Computed values

Within DFT-PBEsol, fcc Cu Σ5(210)[001] STGB (Cl on a host site at the boundary) (Cl at one atom per 0.14 nm² of GB, loading along the GB normal at 0 K, no Poisson relaxation, 30-site bicrystal cell, narrowest dimension 3.6 Å, GB separation 12 Å, strain from clean bicrystal length L_0, σ > 0 in tension) is found to have a normal stress σ_n (ε = 0%) of -9.0 GPa, a normal stress σ_n (ε = 3%) of -8.2 GPa, a normal stress σ_n (ε = 6%) of -4.7 GPa, a normal stress σ_n (ε = 9%) of -1.1 GPa, a normal stress σ_n (ε = 12%) of 0.8 GPa and a normal stress σ_n (ε = 15%) of 1.7 GPa.
initially bare NbN(100), after adsorbing 10.3 H per nm² (0.78 nm² cell) was studied in r2SCAN+rVV10 (remark: a rebuilt layer, which a real surface needn't reach), where its mean Bader charge before the modification, lifted surface N bonded to 3 H of the added atoms equals -1.72 e, its ⟨q_Bader⟩ after modification, lifted surface N bonded to 3 added H equals -1.18 e, its mean d(N–Nb) of intact back bonds before modification (lifted surface N bearing 3 added H) equals 2.236 Å and its ⟨d(N–Nb)⟩ after modification (unbroken back bonds, lifted surface N bound to 3 added H) equals 2.281 Å.
Within r2SCAN ΔSCF on r2SCAN+rVV10 geometries, a surface O atom (bonded to 2 Zr, and to C of the adsorbate; 0.1 Å above the adsorbate-free surface's top heavy atom) beside intact adsorbed W(CO)6 on pristine (-111) facet of m-ZrO2 (θ = 0.75 nm⁻²) (remark: its lab check passed, but had no case like this) is found to have a binding energy E_b of the oxygen 1s level with respect to the vacuum level of the surface without adsorbates (calibrated to one measured line) of 536.46 eV, an O 1s core-level shift with respect to the substrate line of 1.31 eV, an initial-state contribution to the O 1s core-level shift relative to the substrate peak of 0.72 eV and a final-state component of the O 1s CLS (referenced to the substrate line) of 0.59 eV.
A Ga atom (bonded to 4 O; 3.24 Å from the defect) at an O vacancy (charge 0; the missing O was bonded to 1 In, 1 Ga and 1 Zn; nearest metals Zn at 1.6 Å, Ga at 1.6 Å, In at 2.2 Å, Ga at 3.2 Å and Ga at 3.7 Å) in amorphous In-Ga-Zn-O (In:Ga:Zn = 3:2:1) was studied in DFT (r2SCAN) (remark: such values missed their lab check; a learned potential made the glass; the sign means little, as η is near 1), where its C_Q(⁷¹Ga) equals 20.0 MHz and its electric field gradient asymmetry parameter equals 0.91.